First-principles data

- LaLuAl2O6 (Fm-3m): DFT-PBE (remark: doubtful: it includes the strain energy of another functional's geometry) formation energy from the elements -3.13 eV/atom
- Ni3Pt4Pd (P4mm, no. 99): DFT-PBEsol formation energy from the elements -0.03 eV/atom
- InGaN2 (P3m1): DFT (r2SCAN) formation energy from the elements -0.28 eV/atom
- Ta2O5 (Cmmm, no. 65): WC (remark: doubtful: it includes the strain energy of another functional's geometry) formation energy from the elements -2.85 eV/atom [experimental value: Ta2O5 (phase not stated): formation enthalpy -488.8 kcal/mol, or -3.028 eV/atom (298 K, combustion calorimetry)]
- Al5BN6 (P3m1): SevenNet-0 (machine-learned potential) formation energy from the elements -1.25 eV/atom
- MoLa2N2O2 (P-6m2, no. 187): DFT-PBE formation energy from the elements -1.61 eV/atom
- ScGe2SbTe5 (P3m1, no. 156): LAK (remark: doubtful: it includes the strain energy of another functional's geometry) formation energy from the elements -0.31 eV/atom
- Pb3C2Ge (P3m1, no. 156): r2SCAN+rVV10 (remark: doubtful: it includes the strain energy of another functional's geometry) formation energy from the elements 1.19 eV/atom
- ordered CdS0.25Se0.5Te0.25 (P3m1, no. 156), P3m1 chemical order, 30% hetero-pairs: DFT-PBEsol formation energy from the elements -0.50 eV/atom
- spinel MgGa2O4 (Fd-3m): PW91 formation energy from the elements -2.21 eV/atom
- AlBNAs (Cm, no. 8): r2SCAN+rVV10 formation energy from the elements -0.40 eV/atom
- AlPb (R-3m): PET-OMAD-S (machine-learned potential) formation energy from the elements 0.28 eV/atom